Simulation summary

With DLPNO-CCSD(T)/CBS//B3LYP-D4 plus ωB97M-V/SMD solvation, we obtain for the aqueous cleavage of the Si-Si bond of SiH(SiH3)F-SiH3 (a cluster model of silicon) by OH⁻ (3 further explicit waters, etchant at 1 mol/L, an alternative to the lowest path found, associative path) (remark: this method missed its lab check) an overall free-energy barrier ΔG‡ (25 °C, largest climb from the reactants or any earlier minimum) of 42.2 kJ/mol.
With LAK on r2SCAN geometries, we obtain for an O atom (bonded to 2 Ga and 1 Zn; 2.24 Å from the defect) at interstitial H (charge +1; as a hydroxyl; nearest metals Ga at 2.4 Å, Ga at 2.4 Å, Zn at 2.4 Å, Ga at 2.7 Å and Zn at 2.8 Å) in amorphous In-Ga-Zn oxide (In:Ga:Zn = 1:2:1) (remark: such values missed their lab check; a learned potential made the glass) a ¹⁷O quadrupolar coupling constant C_Q of 4.61 MHz.
With scalar-relativistic Hartree-Fock, we obtain for the As–As pair (neutral atoms, isolated) (pair energy minus the sum of the isolated-atom energies, lowest state found) (remark: not checked against measurements) an interaction energy at a separation of 2 Å of -0.592 eV.
Calculations on interstitial O in non-crystalline In-Zn oxide of metal ratio In:Zn = 2:1 (at a site where it rests at charge 0 as a peroxide ion, with O bonded to In at 2.07 Å, In at 2.37 Å, and O bonded to Zn at 2.02 Å, In at 2.26 Å, In at 2.28 Å, Fermi level at the conduction band minimum, against ½O2) with DD-PBE0 (remark: a learned potential made the glass; not checked against measurements, and a related check on crystals missed; one site in one model; includes a lasting rearrangement of the glass) yield an E_f (q = -2) of -1.16 eV.
With r2SCAN+rVV10 with PBEsol's Born charges and ε∞, we obtain for perovskite SrTiO3:La,Al (1 La_Sr + 1 Al_Ti per 4 f.u.) (+2% biaxially strained (110) film, most favorable arrangement found, P1 structure, a ≤ b in the pseudocubic setting, single-domain fixed-strain response at 0 K) (remark: this method missed its lab check; functionals disagree on how polar it is; for one orientation of the dopants; seems to include a switch that may be irreversible; the cell is polar, so this may be a frozen ferroelectric's response; r2SCAN+rVV10 missed a lab check of how strain shifts anatase's soft mode; omits the quantum motion that keeps real SrTiO3 non-polar) an out-of-plane polarization change ΔP⊥ under a field of 1 MV/cm applied in the softer sense of 14.38 μC/cm² and a stored energy density U (E = 1 MV/cm, out of plane, softer polarity) of 3.79 J/cm³.
With DFT (r2SCAN), we obtain for AlN (wurtzite), B content 4.17% of cation sites ((0001)-oriented film at -2% biaxial strain, single Al46B2N48 special quasirandom structure) (remark: not checked against measurements) a unit-cell parameter a of 3.024 Å and a lattice constant c of 4.998 Å.
With HSE06 on r2SCAN geometries, we obtain for an H atom (neighbours In at 1.82 Å (which has 4 O), In at 1.93 Å (5 O); nearest O at 2.64 and 2.68 Å) at an O vacancy holding one H (charge +1; as H on metal; the missing O was bonded to 1 In and 3 Zn; nearest metals Zn at 2.0 Å, Zn at 2.1 Å, Zn at 2.4 Å, In at 2.5 Å and In at 3.0 Å) in amorphous indium gallium zinc oxide with an atomic ratio of In:Ga:Zn = 3:1:1 (remark: such values missed their lab check, which had only other elements; a learned potential made the glass) a ²H NMR quadrupolar coupling parameter C_Q of 0.064 MHz and an asymmetry parameter of the nuclear quadrupole interaction of 0.27.
Calculations on rutile TiO2 with 2 Y for Ti and 2 interstitial Li in 8 formula units (lowest arrangement found, stress-free, space group Ima2, the ideal rutile cell's axes a ≤ b) with DFT (PBEsol) (remark: not checked against measurements) yield a cell parameter a of 4.847 Å, a b-axis length of 4.847 Å, a lattice parameter c of 3.103 Å, a volume per f.u. of 36.28 Å^3 and a largest absolute difference between a cell angle and 90° of 5.6 degrees.
Calculations on NaTaO3 (defect pyrochlore) (stress-free, space group Fd-3m) with HSE06 on r2SCAN+rVV10 geometries (remark: not checked against measurements; the defect-pyrochlore cell's phonons weren't tested) yield a calculated band gap Eg of 4.3 eV.
With PBEsol on rescaled r2SCAN geometries, we obtain for Al3Ti (I4/mmm) (D022 structure) (remark: not checked against measurements) a bulk ballistic conductance per unit area along [11-1] at 300 K of 0.514 ×10¹⁵ S/m².
With transition-state theory with Eckart tunneling on CCSD(T)//ωB97X-D3(BJ), we obtain for the ligand redistribution MoOCl3(g) + Si2H6(g) → MoH(O)Cl2(g) + SiH3SiH2Cl(g) (remark: not checked against measurements; its basis overbinds saddles with such heavy atoms, so the barrier is probably too low) a log10 of the high-pressure-limit rate constant (cm³ molecule⁻¹ s⁻¹) at 100 °C of -22.9, a log10 of the high-pressure-limit rate constant (cm³ molecule⁻¹ s⁻¹) at 200 °C of -21.2, a log10 of the high-pressure-limit rate constant (cm³ molecule⁻¹ s⁻¹) at 300 °C of -20.1 and a log10 of the high-pressure-limit rate constant (cm³ molecule⁻¹ s⁻¹) at 400 °C of -19.3.
Calculations on the Re atom at the Mo/Ta coincidence interface with Mo(110) ∥ bcc Ta(110) (substituting on the most open Mo site, one solute atom per 0.63 nm², matched at 9:8 surface cells, rotated by 19.5°, Ta strained by 1.1% and 1.1%) with DFT (r2SCAN) (remark: not checked against measurements; an idealized interface, with no sites tried inside the Ta; an atom of the conductor has entered the other material) yield an impurity segregation energy with respect to the substitutional position in bulk Mo (negative = attractive) of -0.53 eV.
With ωB97X-D3(BJ), we obtain for gaseous NbO(NH2)⁺ (doublet, cation of: amidooxoniobium) a zero-point energy correction of 0.780 eV, a lowest harmonic frequency of 227 cm-1 and a highest harmonic vibrational frequency of 3602 cm-1.
Calculations on interstitial boron (B(i)) in hafnium zirconate (P-1, No. 2) (chemically ordered alloy) with DD-RSH-CAM yield a d_min(B–O), q = +3 of 1.44 Å, a d_min(B–O), q = +1 of 1.39 Å, a d_min(B–O), q = 0 of 1.45 Å and a d_min(B–O), q = -1 of 1.50 Å.
With rev-vdW-DF2, we obtain for Mo6/MoS2 monolayer, freestanding, with 1 in 16 top S atoms vacant (lowest-energy structure found, unreacted with the surface) (remark: the same calculation in r2SCAN+rVV10 missed its lab check; each separated part has a vacancy of its own; rests on an intact structure that is metastable against reacting with the surface) a fragmentation energy into adsorbed clusters of 4 and 2 atoms of 1.15 eV and a fragmentation energy into adsorbed clusters of 3 and 3 atoms of 2.21 eV.
Calculations on bis(ethylcyclopentadienyl)ruthenium adsorbed on a full inhibitor layer of hexanethiol (bound by HexSH → C6H13S* + ½ H2; 5.7 per nm²) on pristine Ru(0001) (supercell area of 1.57 nm²) with transition-state theory on optB88-vdW//r2SCAN+rVV10 (remark: not checked against measurements; with estimated vibrations) yield a log10 of the molecular desorption rate constant in s⁻¹ at 150 °C of 12.7.
Calculations on the reaction O-HfCl3* + OH → O-HfCl2(OH)* + Cl (ligand's substitution by a radical; following O-H* + HfCl4 → O-HfCl3* + HCl; the grafted Hf is bonded to two O and one OH of the surface) on hydroxylated monoclinic HfO2(-111) with 2.3×10¹⁴ cm⁻² terminal and 2.3×10¹⁴ cm⁻² bridging OH groups (surface supercell of 1.31 nm²) with HSE06-D3(BJ)//r2SCAN+rVV10 (remark: not checked against measurements) yield a ΔE_rxn from the separated reactants to the separated products of -0.75 eV.
With a collision-limit estimate on ωB97M(2)//PBE0-D3(BJ), we obtain for the gas-phase reaction Ta(NEt)(OMe)3 → Ta(NEt)(OMe)2 + OMe (remark: not checked against measurements) a log10 of the upper limit to the high-pressure-limit rate constant (s⁻¹) at 200 °C of -32.5, a log10 of the upper limit to the high-pressure-limit rate constant (s⁻¹) at 300 °C of -23.4 and a log10 of the upper limit to the high-pressure-limit rate constant (s⁻¹) at 400 °C of -17.0.
With DFT (PBEsol), we obtain for Sr3Al2Sn2 (Immm, No. 71) (r2SCAN-relaxed structure, a < b < c) an a-axis ρ₀λ figure of merit in the constant-mean-free-path approximation of 26.8 ×10⁻¹⁶ Ω m², a (ρ₀λ)_b, constant mean free path of 38.5 ×10⁻¹⁶ Ω m², a ρ₀λ product along c (constant mean free path approximation) of 236 ×10⁻¹⁶ Ω m² and a resistivity-mean free path product ρλ in the constant-λ approximation (from the orientationally averaged conductivity) of 44.4 ×10⁻¹⁶ Ω m².
With ωB97M-V/SMD//B3LYP-D4 with no outer waters and a literature proton hydration energy, we obtain for the reaction C3H11N2⁺(aq) ⇌ C3H10N2(aq) + H⁺(aq) (ligand, in any protonation state: 1,3-diaminopropane) (remark: this method missed its lab check; the method's mean absolute error on like measurements is 3.0 log units) an acid dissociation constant (pKa) at 25 °C of 9.0 and a standard Gibbs energy of reaction (ΔrG°) at 25 °C of 51.1 kJ/mol.
With transition-state theory on optB88-vdW//r2SCAN+rVV10, we obtain for the reaction [C4H9O3P]H* + Ru(EtCp)2 → [C4H9O3P]Ru(EtCp)* + EtCpH (Ru(EtCp)2 = bis(ethylcyclopentadienyl)ruthenium) at a full inhibitor layer of butylphosphonic acid (bound by BuPO3H2 → PC4H10O3* + ½ H2; 5.4 per nm²), less one molecule per cell, on pristine Cu(111) (in-plane cell area 1.48 nm², pressure of the gas 10 Pa) (remark: not checked against measurements; no saddle was found; the products lie above the transition state; the reference layer relaxed to a lower form; with estimated vibrations) a base-10 logarithm of the per-site net rate in s⁻¹ at 150 °C, assuming no competing reactions of -28.3, a base-10 logarithm of the per-site net rate in s⁻¹ at 250 °C, assuming no competing reactions of -22.8 and a base-10 logarithm of the per-site net rate in s⁻¹ at 350 °C, assuming no competing reactions of -18.9.
Calculations on an O atom (bonded to 1 In and 2 Ga at 1.86 to 2.13 Å) in low-density a-InGaZnO4 model with ρ = 4.75 g·cm⁻³ (pristine structure from quench run 3) with HSE06 on r2SCAN geometries (remark: such values missed their lab check; a learned potential made the glass) yield a ¹⁷O quadrupolar coupling constant C_Q of 6.18 MHz.
With RPBE//rev-vdW-DF2, we obtain for Nb-covered NbSi2(10-12) surface with Si termination (atomic Nb adlayer) (A = 1.53 nm²) (remark: not checked against measurements; the surface itself rearranges; at best metastable in rev-vdW-DF2; may be far too high, as forms that rebuild the surface were set aside) a ΔEf per adsorbate at 16.9 nm^-2 vs. Nb(s), mean of 0.22 eV.
With DFT (PBEsol), we obtain for the band of the wag of SiH2 bonded to two Ge (2 modes per cell) at the reacting site before the step H* + H* → H2(g) (with both atoms from the first of two neighbouring top atoms that aren't dimerised (SiH-H and SiH-H); each site atom also has an outer H) on H-covered Ge(001)-2×1, with its top layer of Si (simulation cell of 2.6 nm²) (remark: not checked against measurements; rough, from few k-points) a per-cell infrared absorption intensity summed over x and y in the surface plane of 2400 km/mol.